Simulation summary

CsLiLa2O4 (Cmcm) | DFT (r2SCAN) | Vzz at the Cs nucleus: 9.23 ×10²¹ V/m² | Cs-site field-gradient asymmetry parameter: 0.47 | modulus of the cesium nuclear quadrupole coupling e²Qq/h: 0.765 MHz | highest nuclear quadrupole resonance frequency of cesium: 0.160 MHz | Vzz at the Li nucleus: 0.196 ×10²¹ V/m² | Li-site field-gradient asymmetry parameter: 0.30
ScMgZn (P63/mmc) | DFT (r2SCAN) | imaginary part of the interband dielectric function at 0.5 eV: 44 | imaginary part of the interband dielectric function at 0.75 eV: 21 | imaginary part of the interband dielectric function at 1 eV: 16 | imaginary part of the interband dielectric function at 1.25 eV: 11 | imaginary part of the interband dielectric function at 1.5 eV: 13 | imaginary part of the interband dielectric function at 2 eV: 16
C8H12CuN4O6V2 (P21/c) | r2SCAN+rVV10 | effective density of states for holes at T = 300 K: 1.1e+21 cm⁻³ | ΔE to next VB (same spin): 0.00 eV | energy separation between the spin-up and spin-down valence-band maxima: 0.15 eV
LaCuZn4 (P-6m2) | DFT (r2SCAN) | wavelength at the reflectance minimum: 580 nm | dip reflectivity R_dip: 55 %
FeB (Cmcm) | DFT (r2SCAN) | average spin moment per Fe atom including induced moments: 1.91 μB
Ti4V2Zn3C3 (C2/c) | DFT (r2SCAN) | ΔHf: -0.6 eV per atom
C2H10N2O6P2Zn2 (P21/c) | r2SCAN+rVV10 | modulus of the zinc nuclear quadrupole coupling e²Qq/h: 7.62 MHz | highest nuclear quadrupole resonance frequency of zinc: 2.26 MHz | Vzz at the C nucleus: 2.85 ×10²¹ V/m² | C-site field-gradient asymmetry parameter: 0.37 | Vzz at the P nucleus: -1.31 ×10²¹ V/m² | P-site field-gradient asymmetry parameter: 0.50
LiPb2InO6 (R3) | DFT (r2SCAN) | in-plane (ab) electron effective mass: 0.27 m_e | c-axis electron effective mass: 0.28 m_e
weberite-type Sm3TaO7 (Cmcm) | DFT (r2SCAN) | c-axis electron effective mass: 1.1 m_e | electron effective mass me* along the b direction: 2.7 m_e | electron effective mass along [100]: 4.6 m_e
Sc3PS2 (P-3m1) | DFT (r2SCAN) | mean Bader effective charge QB of Sc: 1.66 e | mean Bader effective charge QB of P: -1.86 e | mean Bader effective charge QB of S: -1.57 e
ScW3B4 (Pmm2) | DFT (r2SCAN) | cell volume per atom: 11 Å³ per atom
TaMo3 (Imma) | DFT (r2SCAN) | Vzz at the Ta nucleus: 2.01 ×10²¹ V/m² | Ta-site field-gradient asymmetry parameter: 0.44 | modulus of the tantalum nuclear quadrupole coupling e²Qq/h: 154 MHz | highest nuclear quadrupole resonance frequency of tantalum: 32.3 MHz
Y6Ag5Bi (Immm) | DFT (r2SCAN) | imaginary part of the interband dielectric function at 3 eV: 9.6 | imaginary part of the interband dielectric function at 5 eV: 5.1
Mg8RhAg2 (C2/m) | DFT (r2SCAN) | ΔHf: -0.2 eV per atom
AgGa2Sn (C2/c) | DFT (r2SCAN) | mean Bader effective charge QB of Ag: -0.29 e | mean Bader effective charge QB of Ga: 0.05 e | mean Bader effective charge QB of Sn: 0.18 e
Ba2V3O8(OH) (P21/m) | r2SCAN+U shifted to the HSE06 gap | refractive index in the long-wavelength limit: 1.96 | high-frequency relative permittivity: 3.85 | refractive index n (λ = 589 nm): 2.01 | birefringence in the long-wavelength limit: 0.081 | Δn at 589 nm: 0.089 | Abbe number (νd): 30